| Crystal | Space group | Method | Shear modulus (Hill average) [GPa] | Young's modulus (Hill average) [GPa] | Highest zone-centre vibration of the computed cell [cm⁻¹] | Energy of mixing from CdHg2SSe2 and ZnHg2SSe2 in the Cmc21 structure [meV/atom] | Poisson's ratio (Hill average) | Longitudinal speed of sound in a polycrystal [km/s] |
|---|---|---|---|---|---|---|---|---|
| ZnCdHg4S2Se4 | Cm | Stillinger-Weber (force field) | 24.30 | 64.18 | 412.6 | 2.397 | 0.320 | 3.568 |